First-principles data

When free holes in scheelite-type strontium chromate(VI) is calculated with r²SCAN + spin-orbit coupling, the thermopower S with 1e+18 carriers/cm³ at 300 K is 744 μV K⁻¹, the thermopower S with 1e+19 carriers/cm³ at 300 K is 545 μV K⁻¹, the thermopower S with 1e+20 carriers/cm³ at 300 K is 348 μV K⁻¹ and the thermopower S with 1e+21 carriers/cm³ at 300 K is 159 μV K⁻¹.

We ran HSE06 + spin-orbit coupling on free holes in SrMgB2O5 in P2_1/c (remark: The holes are so heavy that they may hop rather than move in bands, which the calculation assumes) and found that its thermopower S with 1e+18 carriers/cm³ at 300 K is 705 μV K⁻¹, its thermopower S with 1e+19 carriers/cm³ at 300 K is 507 μV K⁻¹, its thermopower S with 1e+20 carriers/cm³ at 300 K is 309 μV K⁻¹ and its thermopower S with 1e+21 carriers/cm³ at 300 K is 119 μV K⁻¹.